Computed values

Crystal & Case & Theory & Remark & Result \\
\hline
dried amorphous SiO2, with strained, exposed Si and 1.4 free OH per nm² & reaction O-H* + InMe3 → O-InMe2* + CH4 (first ligand exchange), periodic cell with a 1.45 nm² cross section & r2SCAN+rVV10 & one patch of a glass that a learned potential made & highest occupied level of the slab relative to the vacuum level after the reaction and removal of any gaseous product -6.78 eV; energy of the slab's lowest unoccupied state relative to the vacuum level after reaction and removal of any gas-phase product -2.18 eV; μ$_{after}$ − μ$_{before}$ for the surface in this step (per cell, outward component, without any gaseous product) 0.02 e Å \\
Si0.5Ge0.5(100)-(2×1), with one Cl on each dimer atom & etch step (*Ge)GeCl3 → *GeCl + GeCl2(g) (GeCl2 leaving; once the site has reacted with 2 HCl), at the Ge that starts bonded to Cl at 2.15, Cl at 2.15, Cl at 2.16 and Ge at 2.49 Å, whose 2.15 Å bond breaks, whose 2.49 Å bond breaks, 1.22 nm² cell & r2SCAN+rVV10 & includes the strain of a crowded layer; its k-points omit Γ, so the gap may be too wide; may include the relief of strain in an etched pit; one random arrangement of the alloy & highest occupied energy level of the slab relative to vacuum after the reaction step and removal of any gaseous product -6.32 eV; lowest unoccupied energy level of the slab relative to vacuum after the reaction step and removal of any gaseous product -4.64 eV \\
Ge(100)-(2×1):H with one H per dimer atom & etch step (*Ge)2(*GeH)Ge• + HF(g) → (*Ge)2(*GeH)GeF + H(g) (the dangling bond taking F from HF), periodic slab with a lateral area of 1.28 nm² & r2SCAN+rVV10 & its k-points omit Γ, so the gap may be too wide & slab HOMO energy vs. vacuum before the reaction step -4.94 eV; E$_{LUMO}$ (slab, before reaction, vs. vacuum) -4.19 eV; highest occupied energy level of the slab relative to vacuum after the reaction step and removal of any gaseous product -5.22 eV; lowest unoccupied energy level of the slab relative to vacuum after the reaction step and removal of any gaseous product -3.83 eV \\
hydroxylated monoclinic ZrO$_2$($\bar{1}$11), with 4.5 bridging OH per nm² & reaction O-AlEt2* + H2O → O-AlEt(OH)* + C2H6 (co-reactant's ligand exchange; following O-H* + AlEt3 → O-AlEt2* + C2H6; the grafted Al is bonded to two O of the surface), periodic cell with a 1.33 nm² cross section & r2SCAN+rVV10 & - & slab HOMO energy vs. vacuum before reaction -6.01 eV; pre-reaction slab LUMO (vs. vacuum) -2.36 eV; outward dipole moment of the cell at the transition state relative to the unreacted surface 0.02 e Å \\
β-Si3N4(0001) with 6.0 NH2 and 6.0 NH per nm² & reaction N-H* + SnMe(NMe2)3 → N-SnMe(NMe2)2* + HNMe2 (first ligand exchange), 1.50 nm² cell & r2SCAN+rVV10 & - & slab HOMO energy vs. vacuum before reaction -4.24 eV; pre-reaction slab LUMO (vs. vacuum) -0.54 eV; outward dipole moment of the cell at the transition state relative to the unreacted surface -0.26 e Å \\